Simulation summary

* rupture of the Si–N linkage upon OH⁻ attack on SiF3–NHSiH3 (a molecular model of silicon nitride) in aqueous media, 4 additional explicit water molecules, 1 M etchant, associative mechanism: ωB97M-V/SMD//B3LYP-D4 (remark: this method missed its lab check) ΔG(separated reactants → reactant complex) at 25 °C 6.3 kJ mol⁻¹, Gibbs free energy of the first intermediate (adduct) relative to the separated reactants at 25 °C -75.0 kJ mol⁻¹, Gibbs free energy of the second transition state (H transfer) relative to the separated reactants at 25 °C -15.2 kJ mol⁻¹, relative free energy at 25 °C of the adduct formed as the second intermediate, with the sum of the isolated reactants set to zero -22.2 kJ mol⁻¹, Gibbs free energy of the third intermediate (adduct) relative to the separated reactants at 25 °C -39.7 kJ mol⁻¹, Gibbs free energy change from the separated reactants to the product complex at 25 °C -97.8 kJ mol⁻¹